Calculated properties

At the BEEF-vdW level, tetragonal V8Ge [I4/mmm] shows a heat of formation of -0.1 eV atom⁻¹. According to OFR2, hexagonal U2Fe3Si [P6_3/mmc] has a N(E) within ~0.4 eV of E_F of 1.470 states/eV per atom.